Simulation summary

## K3La2HoTe6 (C2/m)
r²SCAN+rVV10 shifted to the HSE06 gap results
refractive index at 589 nm (perpendicular to the ab plane): 2.55
refractive index at 589 nm (along b): 2.83
refractive index at 589 nm (along a): 2.83

## BaAgAu4In2 (R-3m)
DFT (r2SCAN) results
elastic constant (C11): 106 GPa
elastic constant (C12): 64.8 GPa
elastic constant (C13): 47.2 GPa
elastic constant (C33): 79.6 GPa
elastic constant (C44): 15.0 GPa
elastic constant (C14): -15.3 GPa

## tetragonal Ca2MnAu4Ga3 (P-4m2)
DFT (r2SCAN) results
sizes of spin moments (with spin-orbit coupling, Mn): 4.17 μB

## rhombohedral Sr4N2BrCl (R-3m)
DFT (r2SCAN) results
electron mass (in the ab plane): 0.55 m_e
electron mass (along c): 0.57 m_e

## cubic Mn24Al5 (I-43m)
DFT (r2SCAN) results
states at the Fermi level: 0.56 per eV per atom

## orthorhombic BiCr(SeO3)3 (P2_12_12_1)
r²SCAN+U results
electrons per atom (filled shells, Se 4p): 2.1
band centre from the valence band top (filled shells, Se 4p): -5.35 eV
electrons per atom (filled shells, O 2p): 4.9
band centre from the valence band top (filled shells, O 2p): -3.33 eV

## La4Ni2Cu (Cc)
DFT (r2SCAN) results
field gradient Vzz (Cu): 6.43 ×10²¹ V/m²
field gradient's asymmetry (Cu): 0.66
quadrupole coupling size (Cu): 34.2 MHz
highest NQR line (Cu): 18.3 MHz

## MnNi5Pt2 (Pbam)
DFT (r2SCAN) results
volume: 12.3 Å³ per atom